First-principles data

LAK on r2SCAN geometries gives an O atom (bonded to 2 Ga and 2 Zn; 2.94 Å from the defect) at an O vacancy holding one H (charge +1; as H on metal; the missing O was bonded to 1 In, 1 Ga and 2 Zn; nearest metals Ga at 1.9 Å, Zn at 2.0 Å, In at 2.5 Å, Zn at 2.6 Å and Zn at 3.3 Å) in amorphous In-Ga-Zn-O (In:Ga:Zn = 1:1:4) (remark: such values missed their lab check; a learned potential made the glass) a ¹⁷O C_Q of 2.68 MHz. r2SCAN+rVV10//rev-vdW-DF2 predicts that the reaction Ta((CH3)3CN)* → Ta(CH3C(CH2)(CH3)N)* + H* on Si-terminated TaSi2(10-12) (remark: the same calculation in rev-vdW-DF2 missed its lab check; the barrier may be too low, as DFT didn't follow the whole path) has an activation energy from the adsorbed reactant of 1.06 eV. harmonic transition-state theory on optB88-vdW//rev-vdW-DF2 predicts that cleavage of H from the cyclic adsorbate cyclo[C(C(CH$_2$)$_2$)CH(O)CHC(CH$_2$)CHCH]*, leaving cyclo[C(C(CH$_2$)$_2$)CH(O)CHC(CH)CHCH]* and H*, on Ru(0001) (remark: the same calculation in rev-vdW-DF2 missed its lab check on barriers) has a 200 °C forward rate constant, log10(k/s⁻¹) of 2.7, a 300 °C forward rate constant, log10(k/s⁻¹) of 4.6, a 400 °C forward rate constant, log10(k/s⁻¹) of 5.9 and a log10 of the site-normalized backward rate constant in s⁻¹ at unit coverages, 300 °C of 8.0. DFT-LDA gives wurtzite GaN with Be on 16.7% of the cation sites and Si on 16.7% of the cation sites (stress-free, one quasi-random Ga32Be8Si8N48 cell, single domain) (remark: the same calculation in r2SCAN+rVV10 missed its lab check) a 33 component of the piezoelectric strain tensor d of 2.3 pm/V, a 31 component of the piezoelectric strain tensor d of -1.1 pm/V, a 15 component of the piezoelectric strain tensor d of -2.2 pm/V and an effective piezoelectric coefficient d33,f of a clamped film along c of 1.74 pm/V. optB88-vdW//rev-vdW-DF2 gives N2H4* dissociation to 2 NH2* on Mo(110) pre-covered with 10.7 F atoms/nm² (slab cell with a surface area of 1.12 nm²) (remark: not checked against measurements; the layer has a lower arrangement that the search missed) a reaction energy with each species adsorbed separately of -2.09 eV. r²SCAN gives Be on Al's site at the intrinsic stacking fault on (111) in AlAs (F-43m) (charge -1) (remark: not checked against measurements) a dopant segregation energy at the site closest to the fault plane, taken from the side of the polar fault with the lower dopant energy, negative values meaning segregation is favored of 0.053 eV and a dopant segregation energy at the most favorable site near the fault, taken from the side of the polar fault with the lower dopant energy, negative values meaning segregation is favored of 0.025 eV. HSE06 on r2SCAN geometries gives a Ga atom (bonded to 5 O; 3.42 Å from the defect) at interstitial H (charge -1; as a hydroxyl; nearest metals Ga at 2.3 Å, Ga at 2.6 Å, In at 2.9 Å, Ga at 2.9 Å and Zn at 3.0 Å) in amorphous InGaZnO$_4$ generated with a cooling rate of 270 K/ps (remark: such values missed their lab check; a learned potential made the glass; metals trap two of the electrons, and in HSE06 such forms are almost never as stable as charge +1; includes a lasting rearrangement of the glass) a ⁷¹Ga C_Q of 15.9 MHz. HSE06 at r2SCAN's lattice gives N on C's site next to interstitial H in C (Fd-3m) (charge 0, C3v symmetry, local vibrational mode: the 2nd highest of 2, a bend or wag of H across its bonds to C and N, 2-fold degenerate) a harmonic frequency of 1454 1/cm.